{"formula": "alpha-gallium sesquioxide", "sg": "R-3c, no. 167", "case": "(01-15) face", "xc": "r²SCAN", "surface formation energy [J/m2]": 1.6}
{"formula": "diruthenium trisilicide", "sg": "Pbcn, no. 60", "case": "oxygen interstitial defect (O_i)", "xc": "r²SCAN", "O binding energy (one added atom) [eV]": 0.06, "volume change on inserting one O atom [Å³]": 9.6, "ΔM_tot of the cell on adding one O atom [μ_B]": 0.00}
{"formula": "Bi7Ta3O18", "sg": "C2/m, no. 12", "case": "(2 0 -1) face", "xc": "r²SCAN", "valence band maximum below the vacuum level [eV]": 4.7}
{"formula": "KPtSb2", "sg": "Cmcm, no. 63", "case": "(1 5 0) face", "xc": "r²SCAN+rVV10", "work function [eV]": 4.0}
{"formula": "Cd3BeSe4", "sg": "P-43m", "xc": "r²SCAN+rVV10", "average volume per atom [Å3/atom]": 25}
{"formula": "TaRhSn", "sg": "F-43m, no. 216", "xc": "r²SCAN", "calculated Eg [eV]": 1.2}
{"formula": "AgMg2InS4", "sg": "Pmn2_1, no. 31", "xc": "HSE", "calculated Eg (direct) [eV]": 2.87}
{"formula": "PtTe", "sg": "R-3m", "xc": "r²SCAN+D4", "isolated-layer ionization energy IE (work function if metallic) [eV]": 4.72, "work function difference ΔΦ between the two faces of a free-standing layer [eV]": 0.00, "calculated bandgap difference ΔEg (isolated layer minus bulk crystal) [eV]": 0.00, "total magnetic moment per area of an isolated single layer [μB per nm²]": 0}